First-principles data

4H-carborundum in P63mc (P63mc configuration 1 prior to optimization) was studied in PBE+D3(BJ), where its formation energy equals -0.32 eV per atom. In experiments on it, the formation enthalpy is -66.6 kJ/mol (4H).

Within PET-MAD-S 1.6 (machine-learned potential), InBNSb in Cm is found to have a formation energy of 0.34 eV per atom.

Within GGA-PBE, cubic AuCuNiSn in F-43m is found to have a formation energy of 0.16 eV per atom.

Within r²SCAN+SOC, trigonal HfZrVN3 in P3m1 (remark: doubtful) is found to have a formation energy of -1.61 eV per atom.

TaNbO5 in Pmn21 was studied in GGA-PBEsol, where its formation energy equals -2.81 eV per atom.

Within GGA-PBEsol, LaAlO3 in I4/mcm is found to have a formation energy of -3.45 eV per atom. In the lab, LaAlO3 (perovskite, R-3c) shows a formation enthalpy of -1801.6 kJ/mol (298 K).

monoclinic LiAgCS3 in Cc was studied in MACE-MPA-0 (machine-learned potential), where its formation energy equals -0.22 eV per atom.

Within r²SCAN, Sr2Mn2O5 in Pbam (spins ferromagnetic) (remark: doubtful: it includes the strain energy of another functional's geometry) is found to have a formation energy of -2.66 eV per atom.

PdNiGeSi in Pmn21 was studied in revTPSS (remark: doubtful: it includes the strain energy of another functional's geometry), where its formation energy equals -0.47 eV per atom.

Within GGA-PBEsol, monoclinic InGaAl6N8 in Pm is found to have a formation energy of -1.18 eV per atom.

hexagonal FeHI in P63/mmc was studied in DFT-LDA (remark: not the ground state), where its formation energy equals 0.11 eV per atom.

Within r²SCAN, Nb6PtPd in P4/mmm (remark: doubtful: it includes the strain energy of another functional's geometry) is found to have a formation energy of -0.23 eV per atom.

trigonal Sn2SeTe3 in P3m1 was studied in DFT-LDA (remark: doubtful: it includes the strain energy of another functional's geometry), where its formation energy equals -0.07 eV per atom.

trigonal SnGe7 in P3m1 was studied in RPBE, where its formation energy equals 0.04 eV per atom.

orthorhombic MnFeNiO4 in Imma was studied in PBE+U, where its formation energy equals -1.69 eV per atom.

tetragonal Sn2ZrTiO6 in P4mm was studied in DFT-LDA, where its formation energy equals -2.71 eV per atom.

Within PET-OMat-S+D3(BJ) (machine-learned potential), MgGeN2 in R-3m is found to have a formation energy of -0.56 eV per atom.

Within PBE+D3(BJ), GaS in R-3m is found to have a formation energy of -0.73 eV per atom. As measured, GaS (P63/mmc) has a formation enthalpy of -209.3 kJ/mol (298 K).

Within GGA-PBEsol, tetragonal Mg4PbP2Sb2 in P4/mmm is found to have a formation energy of -0.19 eV per atom.

trigonal Sc5TiN6 in P-3m1 was studied in PET-OMat-S (machine-learned potential), where its formation energy equals -1.94 eV per atom.

Within GGA-PBE, tetragonal MgScLuO4 in I4mm is found to have a formation energy of -2.88 eV per atom.

tetragonal Sn2GeSi in P-4m2 was studied in GGA-PBEsol, where its formation energy equals 0.08 eV per atom.

trigonal Sn2Hf2S7Se in P3m1 was studied in SCAN (remark: doubtful: it includes the strain energy of another functional's geometry), where its formation energy equals -1.12 eV per atom.

tetragonal MgSnO2 in P4mm was studied in DFT-LDA (remark: doubtful: it includes the strain energy of another functional's geometry), where its formation energy equals -1.86 eV per atom.